Simulation summary

Task: estimate the N12 result for TaMnTe4 (P2/m, No. 10).
Answer: electronic density of states near the Fermi level (within about 0.2 eV) 0.680 states/eV per atom, degree of spin polarisation around EF -0.24 % and maximum spin magnetic moment on a single atom 3.196 μB